According to r2SCAN, Cu2HgSiSe3S (space group Cm) has a net magnetic moment μ of 0.00 μ_B/atom.
According to r2SCAN, Y₃CoRuAu₄Si₆ (space group I4̄m2) has a net magnetic moment μ of 0.00 μ_B/atom.
According to r2SCAN, HfSnO4 (space group Amm2) has a net magnetic moment μ of 0.00 μ_B/atom.
At the PBEsol level, NaCeZr₂N₄ (space group R3̄m) (remark: the magnetic order is undecided) shows a net magnetic moment μ of 0.10 μ_B/atom.